{"compound": "NbSiSe", "space_group": "P4/nmm", "system": "-0.8% biaxial strain in the (001) plane", "method": "rev-vdW-DF2", "theoretical bandgap energy [eV]": 0.00}
{"compound": "Co3FeNi3", "space_group": "#176", "system": "under biaxial strain of -1.2% in the (0001) plane", "method": "rVV10", "magnetic moment per atom [μ_B/atom]": 1.31}
{"compound": "Al4Cu2Rh", "space_group": "#65", "system": "under biaxial strain of +2% in the (001) plane", "method": "MS-PBEl", "density of electronic states g(E) within roughly 0.2 eV on either side of the Fermi level [states/eV per atom]": 0.238}
{"compound": "NaLiPb2Cl6", "space_group": "R3", "method": "MACE-MPA-0 (machine-learned potential)", "K0 [GPa]": 18}
{"compound": "CH3Br", "space_group": "#36", "method": "rVV10", "remark": "doubtful", "mh* (harmonic average over directions) [m₀]": 2.350}
{"compound": "HfNi7", "space_group": "#187", "method": "DFT (LDA)", "magnetic moment per atom [μ_B/atom]": 0.15}
{"compound": "TiScO3", "space_group": "Pm-3m", "method": "DFT (r2SCAN)", "density [g/cm3]": 4.206, "avg. NN distance rNN [Å]": 2.066, "a [Å]": 3.817, "average Sc-site bond length (12 nearest neighbors) [Å]": 2.699}
{"compound": "LaPd6Zr", "space_group": "#123", "system": "+1.5% uniaxial deformation along [100], cell otherwise fixed", "method": "WC", "density of electronic states g(E) within roughly 0.2 eV on either side of the Fermi level [states/eV per atom]": 0.190}
{"compound": "Sr2Zn4GeSi3", "space_group": "P-4m2", "method": "OFR2", "mean atomic volume [Å^3/atom]": 19.0}
{"compound": "Ag2InS2Se", "space_group": "#9", "system": "under biaxial strain of +3% in the (001) plane", "method": "DFT-PBEsol", "E_strain [meV/atom]": 11.14, "mean in-plane stress (negative in compression) [GPa]": 2.572}
{"compound": "Cs2F5ORbV", "space_group": "#107", "method": "DFT (r2SCAN)", "density [g/cm3]": 4.401, "avg. NN distance rNN [Å]": 2.216, "a [Å]": 6.514, "lattice parameter c [Å]": 9.128, "average distance from the V site to the atoms in its nearest-neighbour shell [Å]": 1.654}
{"compound": "LaO6Rh2", "space_group": "#162", "system": "under biaxial strain of -2.4% in the (10-10) plane", "method": "DFT-PBEsol", "magnetic moment per atom [μ_B/atom]": 0.26}
{"compound": "AgGaSr2", "space_group": "#160", "system": "keeping the Sr2CuGa lattice", "method": "DFT (r2SCAN)", "avg. NN distance rNN [Å]": 2.914, "average Ag-site bond length (3 nearest neighbors) [Å]": 2.528}
{"compound": "Ir7Pd2", "space_group": "#162", "system": "keeping the Ir7Ni2 lattice", "method": "DFT-PBEsol", "density of electronic states g(E) within roughly 0.2 eV on either side of the Fermi level [states/eV per atom]": 1.053}
{"compound": "AgI4Li3", "space_group": "#38", "method": "rev-vdW-DF2", "theoretical minimum direct band gap [eV]": 2.738}
{"compound": "AlCo3Nb2", "space_group": "#123", "method": "TM", "mean atomic volume [Å^3/atom]": 12.9}